crystal & space group & functional & lattice constant a [Å] & lattice constant b [Å] & lattice constant c [Å] & density [g/cm³] & mean distance to the nearest neighbour [Å] & β of the conventional cell [°] \\
\hline
MoWSe₂Te₂ & Cm, no. 8 & HSE06+D3 & 14.04 & 3.375 & 5.850 & 8.413 & 2.572 & 99.37 \\